Computed values

crystal & symmetry & system & functional & remark & ⁹¹Zr isotropic hyperfine coupling constant [MHz] \\
\hline
monoclinic ZrO2 & P21/c & Ta on Zr's site next to interstitial H, charge +1, spin 1/2, about C1 symmetry, nucleus: Zr with 7 O at 2.05 to 2.26 Å, 3.54 Å from the atom with the most spin & r2SCAN on HSE06 geometries & hardly checked against measurements for such a metal; this charge is never the stable one; the isotropic part is numerically unsure by about 3 MHz; the isotropic part lacks core polarization; in a test radical the isotropic part was over 25% off the all-electron value & -4.74 \\
ordered Hf$_{0.5}$Zr$_{0.5}$O$_2$ & Pc & nearest-neighbor $\mathrm{Al_{Zr}}$–$\mathrm{W_{Hf}}$ pair, polar orthorhombic phase, Hf and Zr in alternate (001) planes, charge 0, spin 1/2, about C1 symmetry, nucleus: Zr with 7 O at 2.03 to 2.31 Å, 3.45 Å from the atom with the most spin & r2SCAN on HSE06 geometries & hardly checked against measurements for such a metal; the isotropic part is numerically unsure by about 3 MHz; the isotropic part lacks core polarization; in a test radical the isotropic part was over 25% off the all-electron value & -8.13 \\